Calculations on the surface reaction Al(N(CH3)2)F2(ads) → Al(N(CH3)2)F(ads) + F(ads) on aluminum-terminated Al3Ta(110) with optB88-vdW//rev-vdW-DF2 (remark: this method puts whole depositions too far uphill) yield a reaction energy with each species adsorbed separately of 0.81 eV.
Calculations on the reaction Hf-O + CH3OH → Hf-OCH3 + H-O of one molecule with one Hf-O bond in amorphous HfO2 (at one 2.17 Å bond picked as typical, with the attacked Hf bonded to 7 O, and the leaving O to 4 Hf at angles of 101°, 106° and 130° to the bond) with rev-vdW-DF2 on r²SCAN+rVV10 geometries (remark: not checked against measurements; a learned potential made the glass; other bonds change too; the search is unsure in glasses with a metal) yield an energy of the pre-reaction complex relative to the gas-phase molecule and the bare glass of 2.59 eV.
With r²SCAN ΔSCF on r²SCAN+rVV10 geometries, we obtain for an N atom (bonded to 2 C and Si, and to Ru of the surface; one of 2 alike) of intact adsorbed SiMe2(NMe2)2 on bare Ru(0001) slab (coverage 0.99 per nm²) (remark: not checked against measurements) a binding-energy shift ΔE_B of the N 1s level from that of N bound to 2 C and Si in gaseous (CH3)2Si[N(CH3)2]2 after addition of the adsorbate-free surface's work function φ of 1.13 eV, an initial-state part of the N 1s shift (relative to N bonded to 2 C and Si in gaseous SiMe2(NMe2)2, after adding the adsorbate-free surface's work function) of 3.59 eV and a final-state (screening) part of the N 1s shift (relative to N bonded to 2 C and Si in gaseous SiMe2(NMe2)2, after adding the adsorbate-free surface's work function) of -2.46 eV.
With optB88-vdW//rev-vdW-DF2, we obtain for TiI4* → TiI3* + I* on the Si-terminated C54-TiSi2(111) surface (remark: this method puts whole depositions too far uphill) a reaction energy with each species adsorbed separately of -0.58 eV.
With PBEsol on r²SCAN+rVV10 geometries, we obtain for anatase-phase TiO2 in which 1 Sc and 1 P replace Ti atoms in a cell of 8 formula units (lowest arrangement found, stress-free, space group Cm, the ideal anatase cell's axes a ≤ b) (remark: this method missed its lab check) an a-axis high-frequency permittivity ε_∞ of 6.27, a high-frequency dielectric constant along b of 5.80 and a cc component of the high-frequency dielectric tensor ε_∞ of 5.34.
Calculations on a surface C atom (bonded to 3 H; 1.0 Å below the adsorbate-free surface's top heavy atom) beside reacted atomic F (bonded to the surface, from which CH3 came loose) on amorphous SiO2 with a surface Si-CH3 density of 4.1 nm⁻² (coverage 0.69 per nm²) with r²SCAN ΔSCF on r²SCAN+rVV10 geometries (remark: its lab check passed, but had no case like this; one small patch, and a learned potential made the glass; other products may be lower; less sure, as electrons probably drifted into a level that the hole pulls down; about the mean of a spin-split line) yield a C 1s core-electron binding energy (CEBE) from the adsorbate-free substrate's vacuum level on a scale anchored to one measured line of 290.30 eV.
With DFT-r2SCAN, we obtain for an interstitial N2 molecule in amorphous In-Ga-Zn oxide (In:Ga:Zn = 1:1:4) (Fermi level at the conduction band minimum, against N2 gas) (remark: a learned potential made the glass; not checked against measurements; without dispersion) a s.d. of the q = 0 defect formation energy (DFE) among sites next to voids of 0.35 eV.
Calculations on the reaction O-Ga(NMe2)2* + H2O → O-Ga(NMe2)(OH)* + HNMe2 (co-reactant's ligand exchange; following O-H* + Ga(NMe2)3 → O-Ga(NMe2)2* + HNMe2; the grafted Ga is bonded to one O and one OH of the surface) on OH-terminated amorphous InGaZnO4 (6.9 OH/nm²) (1.16 nm² cell) with r²SCAN+rVV10 (remark: this method missed its lab check on barriers; a higher saddle may lie on the way; a lower path may exist; one patch of a glass that a learned potential made) yield a transition-state energy relative to the adsorbed state of 0.68 eV, an apparent activation energy (TS relative to the separated reactants) of 0.00 eV and an energy barrier of the reverse surface reaction, from adsorbed products of 0.53 eV.
Calculations on pseudomorphic Ag/Rh(110) with r²SCAN+rVV10 yield a film strain from lattice mismatch, own FCC (110) reference (+ = tensile, − = compressive) of -7.1 %.
Calculations on a gallium vacancy in wurtzite GaN (charge -2, spin 1/2, about Cs symmetry) with r²SCAN on HSE06 geometries yield a sum of Ga atomic spin populations of -0.02 electrons and a sum of N atomic spin populations of 1.02 electrons.
Calculations on the gas-phase reaction YCl2(NMe2) → YCl2 + NMe2 with r²SCAN-D4//PBE0-D3(BJ) (remark: not checked against measurements) yield a bond dissociation enthalpy at 298 K of 348.9 kJ/mol.
Calculations on the cleavage of the Si–F bond by water, assisted by HF, in the SiH2(SiH3)–F cluster model of halogen-etched silicon in aqueous solution (3 further explicit waters, etchant at 1 mol/L, associative path) with ωB97M-V/SMD//B3LYP-D4 (remark: this method missed its lab check; the change with temperature is unreliable) yield a Gibbs free energy of activation ΔG‡ at 80 °C for the greatest climb from the reactants or any previously reached minimum of 68.9 kJ/mol and a log10 of the pseudo-first-order Eyring rate constant per bond in s⁻¹ at 80 °C and 1 mol/L etchant of 2.7.
Calculations on a Ti atom (bonded to 3 N at 2.02 to 2.08 Å, 1 O at 2.18 Å and 1 Hf at 2.87 Å; in the electrode's outer plane) in a stack of m-HfO2(001) with TiN(111) top and bottom electrodes with LAK ΔSCF on r²SCAN geometries (remark: atoms' shifts narrowly missed their lab check; one small model of the interface) yield a Ti 2p3/2 BE (vs. E_F, calibrated to one measured line) of 454.29 eV and a Ti 2p chemical shift from the mean binding energy in the electrode interior of -0.79 eV.
With r²SCAN+rVV10//rev-vdW-DF2, we obtain for the dissociation step *Al(CH3)Cl → *AlCl + *CH3 on the (110) facet of CoAl terminated by both Al and Co (remark: this method puts whole depositions too far uphill; the slab's lower magnetic state isn't used) a reaction energy with each species adsorbed separately of -0.37 eV.
With transition-state theory on r²SCAN+rVV10, we obtain for (dimethylamino)trimethylsilane adsorbed on Si-H/NH-terminated β-Si3N4(0001) (6.0 and 6.0 nm⁻², respectively) (1.50 nm² cell, gas at 10 Pa) (remark: not checked against measurements) a log10 θ_eq of the intact molecule at 250 °C, neglecting reactions of -8.9.
With rev-vdW-DF2, we obtain for the Sc/Si-terminated ScSi(010) surface with a layer of adsorbed SiH3 (lattice parameters c < a < b) (1.16 nm² cell) (remark: not checked against measurements; at best metastable in rev-vdW-DF2) an average formation energy per adsorbate at a coverage of 8.6 nm⁻², relative to gas-phase SiH4 and H2 of -0.32 eV.